DFT results

encounter complex in the gas-phase protolytic reaction of ScBr3 with CH3OH yielding Sc(CH3O)Br2 and HBr, singlet spin state / r2SCAN-D4//ωB97X-D3(BJ) (remark: not checked against measurements) / enthalpy at 298 K relative to the separated reactants -137.6 kJ/mol
ligand-exchange intermediate for RuCl2(CO)3(g) + AlH3(g) → RuHCl(CO)3(g) + AlH2Cl(g), spin singlet, original and newly formed bonds coexisting / ωB97M-V//ωB97X-D3(BJ) (remark: not checked against measurements) / enthalpy at 298 K relative to the separated reactants -252.0 kJ/mol